Calculated properties

[r2SCAN+rVV10] TaSi2 (0001)/Sn (110) interface: interface separation energy = 1.97 J m⁻², shortest distance across the interface = 2.62 Å, contact potential = -0.267 eV
[r2SCAN+rVV10] Co2MnSi (110)/SnO (001) interface (remark: this method failed a lab check: work of separation): interface separation energy = 1.71 J m⁻²